rMS-RPBEl run on HfTiGe (hafnium titanium germanide) in No. 129 (remark: doubtful: it includes the strain energy of another functional's geometry) finished: formation energy = -0.71 eV atom⁻¹